Simulation summary

tetragonal La2NiIr3As4 (P-4m2, #115)
functional: r2SCAN
average Bader volume of La: 20.4 Å³
average Bader volume of Ni: 13.8 Å³
average Bader volume of Ir: 20.8 Å³
average Bader volume of As: 17.2 Å³

hexagonal Gd7Pd3 (P63mc, #186)
functional: r2SCAN
average net Bader charge per Gd atom: 0.93 e
average net Bader charge per Pd atom: -2.17 e

C14H40N12O12Pt2 (P-1)
functional: r2SCAN+rVV10
N 2p electron count per atom (filled states): 3.2
barycentre of the filled part of the N 2p band referenced to the valence band edge Ev: -6.36 eV
H 1s electron count per atom (filled states): 0.6
barycentre of the filled part of the H 1s band referenced to the valence band edge Ev: -5.66 eV

tetragonal Hf2IrSi2 (P4/mbm, #127)
functional: r2SCAN
Si–Si nearest-neighbor distance: 2.38 Å
nearest-neighbour Ir–Si distance: 2.42 Å
nearest-neighbour Hf–Si distance: 2.71 Å

rhombohedral Zr2Ta3W (R-3m, #166)
functional: r2SCAN
average net Bader charge per Zr atom: 1.30 e
average net Bader charge per Ta atom: -0.37 e
average net Bader charge per W atom: -1.49 e

tetragonal NaAcOBr2 (P4/nmm, #129)
functional: r2SCAN+rVV10
average net Bader charge per Na atom: 0.87 e
average net Bader charge per Ac atom: 2.23 e
average net Bader charge per O atom: -1.44 e
average net Bader charge per Br atom: -0.83 e

rhombohedral Y3BiRu4O14 (R-3m, #166)
functional: r2SCAN
electron effective mass in the ab plane: 2.7 mₑ
effective mass of electrons along the crystallographic c axis: 1.8 mₑ

monoclinic AuInGa2 (P21/m, #11)
functional: r2SCAN
average Bader volume of Au: 23.9 Å³
average Bader volume of In: 20.5 Å³
average Bader volume of Ga: 17.6 Å³